{"formula": "CH3CH2CHC* dissociation to CH3CHCHC* + H* at the (211) surface of rhodium", "xc": "r2SCAN+rVV10//rev-vdW-DF2", "remark": "the same calculation in rev-vdW-DF2 missed its lab check; the slab's lower magnetic state isn't used", "reaction barrier measured from the adsorbed reactant [eV]": 0.14}